First-principles data

## Ga2AsN (P-4m2)
MACE-MPA-0 (machine-learned potential) results
average volume per atom: 17.1 Å³ per atom

## NbWS2Se2 (Pm)
GFN1-xTB (tight binding) results
average volume per atom: 17.3 Å³ per atom